Task: estimate the HSE result for monoclinic RuCu3Tl2F12 (space group C2/m).
Answer: theoretical energy gap 2.48 eV